First-principles data

G₀W₀@r²SCAN run on W3MoSe8 (P-6m2) finished: quasi-particle gap from single-shot GW = 1.38 eV